Simulation summary

At the r²SCAN with HSE06 band edges level, a film of Ni3Sb on a-SiO2 (remark: a learned potential made the glass; doubtful) shows a hole barrier of 4.921 eV. At the dielectric-dependent PBE0 level, amorphous BeSrO2 on 4H-SiC (remark: a learned potential made the glass) shows a calculated insulator gap of 5.643 eV. At the r²SCAN+rVV10 level, BaF2 (111) on an Al (111) substrate (remark: this method missed its lab check) shows an electronic permittivity of the film along the normal of 2.30. At the r²SCAN with HSE06 band edges level, 6H-SiC (000-1) with a NbPd3 overlayer (remark: this method failed its lab check) shows an electron barrier of 0.63 eV and a hole barrier of 2.28 eV. At the r²SCAN+rVV10 with HSE06 band edges level, the WP2 (111)/Te (10-10) interface (remark: this method failed a lab check: a barrier's change between two metals on one substrate) shows an electron barrier of 0.42 eV and a hole barrier of 0.00 eV. At the r²SCAN+rVV10 level, SrPd5 (10-10) on a SnTe (111) substrate shows a shortest distance across of 2.54 Å and an interface dipole of 1.19 eV. At the r²SCAN+rVV10 level, the Zn (0001)/anatase-structured TiO2 (101) interface shows a spacing of 2.42 Å. According to r²SCAN+rVV10 with HSE06 band edges, the Ti2GaN (10-10)/AgCoO2 (10-12) interface (remark: this method failed a lab check: a barrier's change between two metals on one substrate) has an electron barrier of 1.33 eV and a hole barrier of 1.46 eV. At the r²SCAN+rVV10 level, TaNi3 (100) on a SrCaSi (100) substrate (remark: this method failed a lab check: work of separation) shows a work of separation of 1.73 J/m². According to r²SCAN+rVV10 with HSE06 band edges, Mo (110)/monolayer SnSe2 (remark: the sheet didn't stay whole; this method failed a lab check: a barrier's change between two contacts, against spectra) has an electron barrier of 0.494 eV and a hole barrier of 0.941 eV. According to HSE06 with spin–orbit coupling, Cd0.125Mg0.875Te/Hg0.625Cd0.375Te on CdTe(001) has an electron barrier from the first layer into the second of -1.570 eV, a hole barrier from the first layer into the second of -0.860 eV, a calculated first layer's gap of 2.640 eV and a calculated second layer's gap of 0.210 eV. According to r²SCAN, largely disordered AlTl on amorphous ZrO2 with 4.5 O/nm² between them (remark: a learned potential made the glass) has a work function of the parted electrode of 4.899 eV. According to r²SCAN+rVV10, Ge (111) on a Bi4O7 (010) substrate has a work of separation of 1.43 J/m², a shortest distance across of 1.77 Å and an interface dipole of 1.04 eV. At the r²SCAN+rVV10 level, Pb (111)/monolayer GaSe shows a unrelaxed work of separation of 0.306 J/m², a spacing of 3.49 Å, a work function of the contact of 3.819 eV and a change of vacuum level on adding the sheet of 0.106 eV. At the r²SCAN+rVV10 level, Pm-3m PrMg(110) on Cmce P(010) shows a shortest distance across of 2.69 Å and an interface dipole of -1.03 eV. According to r²SCAN, ZnO (000-1) with a TiS overlayer has an interface energy of -3.40 J/m². At the r²SCAN+rVV10 with HSE06 band edges level, R3c Ag3AsS3(11-20) on P-3m1 CaCd2P2(10-11) shows a valence offset (film less substrate) of -0.23 eV and a conduction offset (film less substrate) of -0.07 eV. At the r²SCAN with hybrid band edges level, an a-Al0.9Si0.1O1.55/4H-SiC gate stack (remark: a learned potential made the glass) shows a hole barrier of 3.146 eV. At the r²SCAN+rVV10 with HSE06 band edges level, Ir (111)/monolayer antimonene (remark: this method failed a lab check: a barrier's change between two contacts, against spectra) shows an electron barrier of 0.982 eV and a hole barrier of 0.488 eV. At the r²SCAN with HSE06 band edges level, a film of Mn3Ni on a-SiO2 (remark: a learned potential made the glass; doubtful) shows a hole barrier of 4.962 eV. According to r²SCAN+rVV10 with HSE06 band edges, the TiRe (110)/Cu2O (110) interface (remark: this method failed a lab check: a barrier's change between two metals on one substrate) has an electron barrier of 0.95 eV and a hole barrier of 1.00 eV. At the r²SCAN with HSE06 band edges level, O-terminated diamond (100) with a Mo3Si overlayer (remark: this method failed its lab check) shows an electron barrier of 2.94 eV and a hole barrier of 2.35 eV. At the r²SCAN+rVV10 level, CrB4 (100) on a NbRuSb (110) substrate shows a shortest distance across of 2.14 Å and an interface dipole of 0.61 eV. According to r²SCAN+rVV10 with HSE06 band edges, an Ag2ZnSnS4 (001)/tetragonal HfO2 (001) stack has a valence offset (film less substrate) of 3.60 eV and a conduction offset (film less substrate) of -1.38 eV.